Formula	Space group	Case	Functional	Remark	Vacuum work function [eV]	lab value
Sc2Pt3Si2	-	(010)-oriented film, thickness of about 9 Å, with substitution of the outermost Sc by Lu	DFT (PBEsol)	-	3.54	-
FeCo	P-6m2	(11-20) surface plane, 8.5 Å thick layer	DFT (PBE)	doubtful	4.29	-
HfTe2	P-3m1	two-dimensional structure, 1-layer	DFT (LDA)	-	4.91	-
hcp Pd	P63/mmc	(0001) surface, 9.1 Å film	PW91	-	5.25	Pd (fcc, Fm-3m): work function 4.97 eV (photoelectric)
K2PdAs2	Cmcm	(100) surface plane, 9.9 Å thick layer	DFT (r2SCAN)	-	2.91	-
TiGeSi	C2/c	(010) surface plane, 16.7 Å thick layer	DFT (PBEsol)	-	4.59	-
AuAg	R-3m	(11-20) surface plane, 4.4 Å thick layer	DFT (PBEsol)	-	4.89	-
RuCoZnGe	F-43m	(110) surface, 6.2 Å film	DFT (PBE)	-	4.44	-
TiNbO4	I-4m2	(100) surface plane, 7.8 Å thick layer	DFT (r2SCAN)	-	3.68	-
W4Mo	C2/m	(100) surface plane, 6.4 Å thick layer	DFT (PBEsol)	-	4.48	-
alpha-Ta2C	P-3m1	(10-10) surface plane, 10.7 Å thick layer	DFT (PBEsol)	-	3.70	-
CsTaTe3	P6_3/mmc	(10-10) surface plane, 20.7 Å thick layer	DFT (r2SCAN)	-	3.84	-
Pt2GeSi	Pmn2_1	(100) surface plane, 7.3 Å thick layer	DFT (LDA)	-	5.02	-
LuIn3	Pm-3m	(111) surface plane, 5.2 Å thick layer	BLYP	-	3.00	-
NbWSi4	Cmmm	(100) surface plane, 4.6 Å thick layer	DFT (r2SCAN)	-	4.30	-
IrCu2Al3	Cmmm	(010) surface plane, 12.5 Å thick layer	DFT (PBEsol)	-	4.83	-
ZrTi2N3	Immm	(001) surface, 9.3 Å film	rev-vdW-DF2	-	3.65	-
CeTe	-	(110)-oriented film, thickness of about 8 Å, with substitution of the outermost Ce by Bi	DFT (PBEsol)	-	4.22	-
PdAuSn8	C222	(010) surface plane, 17.6 Å thick layer	DFT (LDA)	-	4.26	-
AuCuIn4	I422	(100) surface, 13.6 Å film	vdW-DF-cx	-	3.94	-
WP	-	(11-20)-oriented film, thickness of about 10 Å, with substitution of the outermost P by Sb	DFT (PBEsol)	-	4.57	-
Ni2MnGa	I4/mmm	(100) surface plane, 3.7 Å thick layer	DFT (r2SCAN)	-	4.26	-
L11 PtCu	R-3m	(11-20) surface plane, 8.2 Å thick layer	DFT (LDA)	-	5.16	-
YS	-	(001)-oriented film, approximately 11 Å thick	DFT (LDA)	-	2.72	-
WSe2	-	Br substituting for Se in a sheet, 1 in 24	revTPSS	doubtful: the k-mesh, or the interpolation on it, may be too coarse	3.68	-
HfAuGa	P-6m2	(11-20) surface plane, 4.5 Å thick layer	DFT (PBE)	-	4.59	-
RhCoPt2	C2/m	(010) surface plane, 4.0 Å thick layer	DFT (PBEsol)	-	5.04	-
CrB2	-	(11-20)-oriented film, thickness of about 7 Å, with substitution of the outermost Cr by V	DFT (PBEsol)	-	5.32	-
Ca3Cu2O4Cl2	I4/mmm	(101) surface plane, 7.6 Å thick layer	DFT (PBE)	-	5.34	-
CaF2-type NiSi2	-	(110) surface plane, 9.5 Å thick layer	DFT (PBE)	-	4.67	NiSi2 (Fm-3m): work function 5.03 eV
Au5Ag	-	(110)-oriented film, approx. thickness: 8 Å, orientation: {210} (parent cubic basis), substitution: Ni for outermost Au	DFT (LDA)	-	4.85	-
ε-Ti2N	P42/mnm	(001) surface, 4.6 Å film	DFT (r2SCAN)	-	3.44	-